DFT results

solid Os(C5H4Br)(C5H5) (C5H4Br has SMILES Brc1ccc[cH-]1), molecular crystal, space group P21/m, 2 formula units per primitive cell, hypothetical packing copied from the Ru analogue by rev-vdW-DF2 (remark: this method missed its lab check on differences between like compounds; this functional's sublimation energies depend on the pseudopotentials) → static sublimation energy (no vibrations) 102.0 kJ/mol, sublimation enthalpy at 298 K 96.5 kJ/mol, energy to separate the crystal into unrelaxed molecules 102.9 kJ/mol, energy change of a free molecule on relaxing from its shape in the crystal -0.9 kJ/mol
solid Ga(C14H23N2O2)(Me)2 (C14H23N2O2 has SMILES CC(C1=NC(C(C)C)CO1)=C1[N-]C(C(C)C)CO1), molecular crystal, space group P212121, 8 formula units per primitive cell, hypothetical packing copied from the Al analogue by PBE0-D4//rev-vdW-DF2 (remark: the same calculation in rev-vdW-DF2 missed its lab check on differences between like compounds) → static sublimation energy (no vibrations) 105.3 kJ/mol, sublimation enthalpy at 298 K (estimated as the static energy minus 2RT) 100.4 kJ/mol, D4 dispersion part of the static sublimation energy 114.2 kJ/mol